Computed values

Ta2N (P-31m), Mg on Ta's site, rich limits set by the pure elements or spontaneous vacancies, ignoring other compounds / DFT (r2SCAN) (remark: not checked against measurements) / defect formation energy of dissolved Mg, Ta-rich chemical potentials, bulk Mg reference: 1.03 eV / defect formation energy of dissolved Mg, N-rich chemical potentials, bulk Mg reference: -0.51 eV
cubic indium oxide, nitrogen-gallium pair (N_O–Ga_In), charge +2, spin 1/2, on the In site with 6 O at a mean 2.19 Å, about C1 symmetry, nucleus: Ga with 4 O at 1.91 to 2.05 Å and 1 N at 1.92 Å, part of the defect, 1.92 Å from the atom with the most spin / hybrid DFT (HSE06) (remark: the isotropic part lacks core polarization) / gallium-69 contact hyperfine constant: -100 MHz / dipolar hyperfine coupling T(⁶⁹Ga) (A∥ = A_iso + 2T): 3.06 MHz
α-quartz SiO2(0001) with 9.7 F per nm², etch step (*O)2SiF2 + HF(g) + NH3(g) → (*O)SiF3 + *OH + NH3(g) (HF breaking the Si-O back bond, with NH3 as the proton's relay), 1.44 nm² cell / HSE06-D3(BJ)//r2SCAN+rVV10 (remark: not checked against measurements; a better way to the gas may need less) / E_des of the gaseous product: 0.68 eV
GaAs(100)-(2×2), ending in As-S pairs, recoil ejection of S from the surface, kick along the outward normal to the S atom, which has 2 S-Ga and 1 S-As bonds to the surface and lies 0.35 Å below the highest atom, 1.28 nm² cell at 0 K, one trajectory after a recoil of 7.263 eV / r2SCAN molecular dynamics / S kinetic energy perpendicular to the surface at 93.7 fs: 0.79 eV / S kinetic energy perpendicular to the surface at 117.76 fs: 0.61 eV / S kinetic energy perpendicular to the surface at 142.9 fs: 0.51 eV
hydroxylated α-Al2O3(0001) slab bearing 15.3 bridging OH per square nanometer of surface, those unreacted O-H bonds that were held in place (16 per cell) around the step O-H* + Si(nPr)Cl3 → O-Si(nPr)Cl2* + HCl, 1.4 nm² cell / finite-field PBEsol (remark: not checked against measurements; each bond is taken as a local mode) / total IR intensity of their stretching modes before the reaction step (electric field normal to the surface): 85 km/mol
solid La(C11H20NO2)3 (C11H20NO2 has SMILES COCCN=C(C)C=C([O-])C(C)(C)C), molecular crystal, space group P21/c, 4 formula units per primitive cell, hypothetical packing copied from the Gd analogue / r2SCAN+rVV10//rev-vdW-DF2 (remark: the same calculation in rev-vdW-DF2 missed its lab check on differences between like compounds) / ΔE_sub (static, no vibrations): 172.5 kJ/mol / heat of sublimation at 298 K (approximated as static energy − 2RT): 167.5 kJ/mol
an As dangling bond (backed by three Ga) near the interface of HfO2 on GaAs(110), 1.2 Å into the GaAs from interface 2, the lower (110) face of GaAs against HfO2, total charge 0, reaction: among the atoms of As• + HCl, a step that breaks As-H, Hf-Cl and Hf-Cl and forms As-Cl, Hf-H and Hf-H / DFT (r2SCAN) (remark: one path at one site in one model; a more direct path may be much lower; only H's modes are counted, with one too many at the saddle; not checked against measurements) / change in forward barrier height due to zero-point energy, for hydrogen: -0.064 eV / zero-point correction to the forward migration or reaction barrier for ²H: -0.045 eV / ΔZPE‡_rev (H): -0.046 eV / ZPVE correction to the reverse reaction barrier with D: -0.033 eV / change in reaction energy due to zero-point energy, for hydrogen: -0.018 eV / ΔZPE of reaction for D: -0.013 eV
wurtzite-type GaN with calcium substituted on 8.33% and zirconium on 8.33% of the cation sites, (0001) film at 0% biaxial strain, one quasi-random Ga40Ca4Zr4N48 cell / DFT-LDA (remark: the same calculation in HSE06 missed its lab check) / computed energy gap (counting any defect levels): 1.8 eV
H transfer to the surface (SiH3N(CH3)2* → SiH2N(CH3)2* + H*) on the Si-terminated (112) slab of tetragonal MoSi2 with a preadsorbed Cl layer of 8.1 atoms nm⁻², 1.24 nm² cell / r2SCAN+rVV10//rev-vdW-DF2 (remark: the same calculation in rev-vdW-DF2 missed its lab check on clean surfaces' barriers; the surface itself rearranges; the layer has a lower arrangement that the search missed; the saddle has no imaginary mode on a rigid slab; may include a further rebuilding of the surface) / transition-state energy relative to the adsorbed reactant: 1.65 eV
TiO(H3SiO4)2(H2O)2(aq) + H2O = Ti(H3SiO4)2(OH)3(H2O)⁻ + H⁺, ligand, in any protonation state: silicate / PBE0-D3(BJ)/SMD//B3LYP-D4 with 12 explicit outer waters (remark: the same calculation in ωB97M-V/SMD missed its lab check; the method's mean absolute error on like measurements is 2.2 log units) / pKa (25 °C): 8.9
β-Si3N4(0001) functionalized with NH2 at 6.0/nm² and NH at 6.0/nm², band of the Si-N stretch of NH2 bonded to Si (one mode per cell) at the reacting site before the step N-Hf(NH2)(NMe2)2* + NH3 → N-Hf(NH2)2(NMe2)* + HNMe2 (earlier: Hf(NMe2)4 binds at N-H and loses NMe2 as HNMe2, then NH3 replaces the grafted group's NMe2 with NH2, releasing HNMe2), 1.5 nm² cell / rev-vdW-DF2 (remark: such values missed their lab check in r2SCAN+rVV10) / band position (harmonic approximation): 842 cm-1
the second transition state in the aqueous cleavage of the In-As bond of In(OH)2(H2O)-AsH2 (a cluster model of InAs) by water, 4 further explicit waters, in pure water, hydrolysis; at this point: In-As breaks / ωB97M-V/SMD//B3LYP-D4 / WBI of the In–As bond to the leaving group: 0.15 / IAO partial charge of the central In: 1.53 e / IAO charge on the leaving As: 0.16 e
transition state of the gas-phase protolysis Sc(Me-amd)3 + H2O2 → Sc(Me-amd)2(OOH) + HMe-amd, singlet path; HMe-amd: N,N'-dimethylacetamidine, Me-amd: N,N'-dimethylacetamidinate / ωB97X-D3(BJ) / absolute frequency of the imaginary mode: 423 cm-1 / Hirshfeld fragment charge (first reactant): 0.03 e
bare Pd(111), ordered monolayer of the amine C4H11N (R-NH2 → RNH2*, R = butyl), 5.09 molecules per nm², 1 per cell / r2SCAN+rVV10 on rev-vdW-DF2 geometries (remark: not checked against measurements; r2SCAN+rVV10's magnetism here may be an artefact) / reaction energy per molecule relative to the uncoated surface and gas-phase molecules (negative = favorable): -1.22 eV / work function Φ of the uncoated substrate: 5.34 eV
B on Si's site with added H near the interface of Si3N4 on Si(001), 9.3 Å into the Si from interface 1 / DFT (r2SCAN) (remark: one site in one model; one charge is only metastable; the same calculation in HSE06 missed its lab check) / energy of the 0/-1 charge transition level above the valence-band maximum of silicon: 0.95 eV
solution-phase equilibrium [Ce(C3H2O4)2(H2O)4]⁻ ⇌ [Ce(C3H2O4)2(OH)(H2O)2]²⁻ + H2O + H⁺ in water, ligand, in any protonation state: malonate / ωB97M-V/C-PCM//B3LYP-D4 with no outer waters and a literature proton hydration energy (remark: the same calculation in ωB97M-V/SMD missed its lab check) / pKa (25 °C): 10.5